We ran r²SCAN on LaLuF6 (P-6) and found that its r2SCAN electronic dielectric constant is 2.43.
When ordered Ba0.5Ca0.5ZrO3 (Imm2) is calculated with r²SCAN, the r2SCAN electronic dielectric constant is 4.39.
We ran r²SCAN on ordered KBr0.5Cl2.5 (R-3m) and found that its r2SCAN electronic dielectric constant is 3.33.
When Ga2TeS2 (I4_1md) is calculated with r²SCAN, the r2SCAN electronic dielectric constant is 6.02.
When BaNb2O6 (R3m) is calculated with r²SCAN, the r2SCAN electronic dielectric constant is 4.78.
We ran r²SCAN on RbBr3 (Pnma) and found that its r2SCAN electronic dielectric constant is 3.42.
When antifluorite K2Te is calculated with r²SCAN, the r2SCAN electronic dielectric constant is 3.24.
When BeGa2Te4 (I-4) is calculated with r²SCAN, the r2SCAN electronic dielectric constant is 8.97.
When CaLaO(BO3) (R3) is calculated with r²SCAN, the r2SCAN electronic dielectric constant is 3.37.
We ran r²SCAN on ordered W0.4Mo0.6Se0.4S1.6 (P3m1) and found that its r2SCAN electronic dielectric constant is 11.60.
When Rb2Te (P6_3/mmc) is calculated with r²SCAN, the r2SCAN electronic dielectric constant is 3.97.
When Li3TiSbO6 (C2) is calculated with r²SCAN, the r2SCAN electronic dielectric constant is 3.80.
We ran r²SCAN on Li2CaSiO4 (Pmn21) and found that its r2SCAN electronic dielectric constant is 2.82.
When KLiZnO2 (P3m1) is calculated with r²SCAN, the r2SCAN electronic dielectric constant is 3.34.
We ran r²SCAN on AcZn3N3 (P6_3/m) and found that its r2SCAN electronic dielectric constant is 6.78.
When NaBa2(BO3)F2 (P-42_1m) is calculated with r²SCAN, the r2SCAN electronic dielectric constant is 2.84.